First-principles data

* pristine Ru(0001), MoCl5 adsorbed on a full inhibitor layer of (dimethylamino)trimethylsilane (bound by SiMe3(NMe2) → SiC5H14N* + ½ H2; 1.9 per nm²), less one molecule per cell,, surface cell area 1.57 nm², p = 10 Pa: transition-state theory on rev-vdW-DF2//r2SCAN+rVV10 (remark: not checked against measurements; with estimated vibrations) log10 of the equilibrium fractional coverage by the intact molecule, ignoring reactions (400 °C) 0.0
* gaseous Zn(NEt2)2, name: bis(diethylamido)zinc: PBE0-D3(BJ)//ωB97X-D3(BJ) (remark: not checked against measurements; the ion is at best metastable) adiabatic electron affinity -0.20 eV, anion vertical detachment energy 1.02 eV